Q: What does r2SCAN+rVV10 give for La3NTe (Cmcm, #63)?
A: The shear elastic modulus is 34 GPa and the elastic modulus (E) is 87 GPa.

Q: What does DFT-r2SCAN give for MgNiIr4Zn2 (Pmn21)?
A: The formation energy per atom is -0.20 eV atom⁻¹.

Q: What does RPA, on RPBE's structures give for the (101) surface plane of ThPd8 (I4/mmm, #139)?
A: The adsorption energy of CO in the random phase approximation is -1.37 eV.

Task: estimate the DFT-r2SCAN result for the (0001) surface plane of TaNb2C2HS (P-3m1, #164).
Answer: E_surf 0.04 J m-2

Q: What does DFT-r2SCAN give for the (11-26) surface plane of Zr3WRe5 (R-3m, #166)?
A: The E_surf is 3.11 J m-2.

Task: estimate the DFT-r2SCAN result for Mg4Hf4Zr8N16H (I4mm, #107).
Answer: density 7.84 g/cm³, cohesive energy 6.44 eV atom⁻¹ and density of states at the Fermi level 0.174 per eV per atom

Q: What does DFT-PBEsol give for Y3OsC (Cmcm, #63)?
A: The bulk modulus B0 is 101 GPa.

Task: estimate the DFT-HSE06 result for HgV2TeO8 (P21/c, #14).
Answer: calculated minimum direct band gap 3.58 eV

Task: estimate the r2SCAN+rVV10 result for Bi7Se11 (P3m1, #156).
Answer: total magnetic moment per atom 0.00 μB per atom

Q: What does DFT-r2SCAN give for SrAl2ThO6 (Fm-3m, #225)?
A: The total magnetic moment per atom is 0.00 μB per atom.

Task: estimate the DFT-r2SCAN result for Zr11TiGe2N4Te2 (Pmm2, #25).
Answer: formation energy per atom -1.24 eV atom⁻¹

Q: What does DFT-HSE06 give for Cu2WTe4 (P-421c, #114)?
A: The calculated VBM–CBM gap is 0.95 eV.